Calculated properties

- Cu6 P5 Sr2 (I4/mmm, no. 139): r²SCAN crystal density 5.75 g/cm^3, formation energy with respect to competing phases 13 meV atom⁻¹, cohesive energy (E_coh) 3.91 eV atom⁻¹, density of states at the Fermi level 0.19 per eV per atom
- CoTeO4 (P21/c), (10-1) surface: r²SCAN surface energy 1.08 J m-2
- Ca1 F8 Sc2 (I-42m, no. 121), (213) surface: r²SCAN surface energy 0.60 J m-2
- C3 Ta2 Zr1 (Immm, no. 71): r²SCAN enthalpy of formation -0.82 eV atom⁻¹
- Ga1 Mg2 N4 Sb1 (Pmn2_1, no. 31): r²SCAN crystal density 4.79 g/cm^3, formation energy with respect to competing phases 0 meV atom⁻¹, cohesive energy (E_coh) 4.06 eV atom⁻¹
- Dy1 Pt2 Si2 (I4/mmm, no. 139): r²SCAN crystal density 11.88 g/cm^3, formation energy with respect to competing phases 72 meV atom⁻¹, density of states at the Fermi level 0.52 per eV per atom
- Ca2 P6 Rh6 Sr1 (Immm, no. 71): r²SCAN crystal density 6.36 g/cm^3, formation energy with respect to competing phases 72 meV atom⁻¹, cohesive energy (E_coh) 4.96 eV atom⁻¹, density of states at the Fermi level 0.56 per eV per atom
- C2 Fe1 O6 Zn1 (R-3, no. 148): r2SCAN+U enthalpy of formation -1.64 eV atom⁻¹
- H1 O2 Tl1 (Pmn2_1, no. 31): the RPA on the volume (on r2SCAN's orbitals) V_RPA 11.24 Å³/atom
- Al1 Mn1 Y1 (Imma, no. 74), (013) surface: r²SCAN surface energy 1.38 J m-2
- Mo1 O6 Y3 (R-3, no. 148), (12-32) surface: r2SCAN+U surface energy 1.61 J m-2
- YMoC2 (Pnma): r2SCAN+DMFT at 600 K with a fixed double counting, paramagnetic energy gap from paramagnetic DMFT 0.0 eV, correlation-induced mass enhancement calculated with DMFT 1.04, γ per formula unit (DMFT) 3.5 mJ/(mol K²), DMFT instantaneous local magnetic moment 1.707 Bohr magnetons, long-time local moment from DMFT 0.05 Bohr magnetons
- LuRhGe (Pnma): r2SCAN+rVV10 elastic shear modulus 67 GPa, Young's modulus 175 GPa
- Na2TeO4 (sodium tellurate) (Pbcn, no. 60): r²SCAN calculated Eg^dir 2.78 eV
- B2 TiCo, (221) surface: r²SCAN E_vac − EF 3.59 eV
- monoclinic LiYO2: r²SCAN total magnetic moment per atom 0.00 Bohr magnetons per atom